{"formula": "layered hexagonal (held flat) Al0.67Sc0.33N with As on 4.17% of the anion sites", "case": "stress-free, one quasi-random Al32Sc16N46As2 cell", "xc": "r2SCAN+rVV10", "average AIM (Bader) charge of Al [e]": 2.50, "average AIM (Bader) charge of Sc [e]": 1.86, "average AIM (Bader) charge of N [e]": -2.30, "average AIM (Bader) charge of As [e]": -1.91}